Computed values

According to PBEsol ΔSCF on r²SCAN+rVV10 geometries, a C atom (in C2H7HfNO; bonded to 3 H and N; one of 2 alike) of the adsorbed product of the step (O)2Hf(NMe2)2* + H2O → (O)2Hf(NMe2)(OH)* + HNMe2 (earlier: Hf(NMe2)4 binds at O-H and loses NMe2 as HNMe2, then the grafted group loses NMe2 as HNMe2 to another O-H) on hydroxylated m-HfO₂(-111) slab with 2.3 singly coordinated and 2.3 bridge-bonded OH groups per nm² of surface (coverage = 0.76/nm2) (remark: not checked against measurements; the product may have lower forms) has a core-level C 1s binding-energy shift (relative to C bonded to 3 H and N in gaseous Hf(NMe2)4) of -0.50 eV. At the PBEsol ΔSCF on r²SCAN+rVV10 geometries level, a C atom (bonded to H and 2 C, and to Ru of the surface; C-C 1.44 Å, C-surface Ru 2.17 Å; one of 2 alike) of intact adsorbed PhSH on adsorbate-free Ru(0001) (coverage = 0.99/nm2) (remark: not checked against measurements; at best metastable, as a reacted form is lower) shows a core-level C 1s binding-energy shift (relative to C bonded to H and 2 C in gaseous PhSH, 1.39 and 1.39 Å from its heavy neighbours, after adding the adsorbate-free surface's work function) of -0.88 eV. According to PBEsol ΔSCF on r²SCAN+rVV10 geometries, a C atom (bonded to 2 H, C and S) of intact adsorbed EtSH on bare Al(111) (coverage 0.91 per nm²) (remark: not checked against measurements) has a core-level C 1s binding-energy shift (relative to C bonded to 2 H, C and S in gaseous EtSH, after adding the adsorbate-free surface's work function) of -1.66 eV. At the PBEsol ΔSCF on r²SCAN+rVV10 geometries level, a C atom (bonded to 3 H and Al; one of 2 alike) of intact adsorbed AlMe2Cl on Ir(111)-(2×2) with 0.25 ML of O in fcc sites (coverage = 0.98/nm2) (remark: not checked against measurements; at best metastable, as a reacted form is lower) shows a core-level C 1s binding-energy shift (relative to C bonded to 3 H and Al in gaseous AlMe2Cl, after adding the adsorbate-free surface's work function) of -1.70 eV. At the PBEsol ΔSCF on HSE06 geometries level, a C atom (bonded to 1 C at 1.60 Å and 3 Si at 1.88 to 1.92 Å; 1.2 Å from the defect's centre; 1.3 Å into the 4H-SiC from the interface at the Si face (0001) of 4H-SiC) at a regular C-C bond with added H (charge -1; 0.5 Å into the 4H-SiC from the interface at the Si face (0001) of 4H-SiC) in a stack of model 4 of a 4H-SiC slab with SiO₂-covered polar surfaces (remark: atoms' shifts narrowly missed their lab check; one small model of the interface; the named bond stays whole, and another breaks) shows a core-level C 1s binding-energy shift (relative to the mean line inside the 4H-SiC without the defect) of 0.08 eV, an initial-state part of the C 1s shift (relative to the mean line inside the 4H-SiC without the defect) of -0.13 eV and a final-state (screening) part of the C 1s shift (relative to the mean line inside the 4H-SiC without the defect) of 0.21 eV. At the RPBE ΔSCF on r²SCAN+rVV10 geometries level, a C atom (in CH3O; bonded to 3 H and O) of reacted Ge(OMe)4 (split into C3H9GeO3 (on Cu) and CH3O (on Cu)) on adsorbate-free Cu(111) (coverage = 1.14/nm2) (remark: not checked against measurements; other products may be lower) shows a core-level C 1s binding-energy shift (relative to C bonded to 3 H and O in gaseous Ge(OMe)4, after adding the adsorbate-free surface's work function) of -1.64 eV. According to HSE06 ΔSCF on r²SCAN+rVV10 geometries, a C atom (bonded to 3 H and C; one of 2 alike) of intact adsorbed iPrOH on a-Al₂O₃ (7.2 OH/nm²) (coverage = 0.90/nm2) (remark: not checked against measurements; one small patch, and a learned potential made the glass; the surface is metastable, as it has a lower form) has a core-level C 1s binding-energy shift (relative to C bonded to 3 H and C in gaseous iPrOH) of 0.17 eV. According to r²SCAN ΔSCF, the N–C complex (N_O–C_Si) in alpha-quartz silica (charge -1, atom: C with 1 N at 1.32 Å and 3 O at 1.45 to 1.49 Å, part of the defect) (remark: such values missed their lab check) has a core-level C 1s binding-energy shift (relative to C on Si's site at charge 0) of -3.09 eV, an initial-state part of the C 1s shift (relative to C on Si's site at charge 0) of -2.78 eV and a final-state (screening) part of the C 1s shift (relative to C on Si's site at charge 0) of -0.31 eV. At the PBEsol ΔSCF on r²SCAN+rVV10 geometries level, a C atom (in C2H6N; bonded to 3 H and N; one of 2 alike) of reacted Ta(NMe2)5 (split into C6H18N3Ta (on Si) and 2 × C2H6N (on Si)) on clean Si(100)-p(2×2) surface with asymmetric dimers (coverage = 0.85/nm2) (remark: not checked against measurements; other products may be lower) shows a core-level C 1s binding-energy shift (relative to C bonded to 3 H and N in gaseous Ta(NMe2)5) of -0.57 eV. According to RPBE ΔSCF on r²SCAN+rVV10 geometries, a C atom (bonded to 2 H, C and Zn, and to Mo of the surface) of intact adsorbed ZnEt2 on O(2×1)/Mo(110) with threefold-hollow adsorption at θ_O = 0.5 (coverage = 0.89/nm2) (remark: not checked against measurements; at best metastable, as a reacted form is lower) has a core-level C 1s binding-energy shift (relative to C bonded to 2 H, C and Zn in gaseous ZnEt2, after adding the adsorbate-free surface's work function) of -1.16 eV. According to PBEsol ΔSCF on r²SCAN+rVV10 geometries, a C atom (in C5H5Ru; bonded to H, 2 C and Ru; one of 5 alike) of the adsorbed product of the step RuCp2 → Ru(C5H5)* + C5H5* on adsorbate-free W(110) (coverage = 0.88/nm2) (remark: not checked against measurements; the product may have lower forms) has a core-level C 1s binding-energy shift (relative to C bonded to H, 2 C and Ru in gaseous RuCp2, after adding the adsorbate-free surface's work function) of -0.90 eV. At the r²SCAN ΔSCF on r²SCAN+rVV10 geometries level, a C atom (in C2H5; bonded to 2 H and C, and to 3 Co of the surface) of reacted GaEt3 (split into C4H10Ga (on Co) and C2H5 (on Co)) on adsorbate-free Co(0001) (coverage = 1.19/nm2) (remark: not checked against measurements; other products may be lower) shows a core-level C 1s binding-energy shift (relative to C bonded to 2 H, C and Ga in gaseous GaEt3, after adding the adsorbate-free surface's work function) of -0.57 eV, an initial-state part of the C 1s shift (relative to C bonded to 2 H, C and Ga in gaseous GaEt3, after adding the adsorbate-free surface's work function) of 2.39 eV and a final-state (screening) part of the C 1s shift (relative to C bonded to 2 H, C and Ga in gaseous GaEt3, after adding the adsorbate-free surface's work function) of -2.96 eV.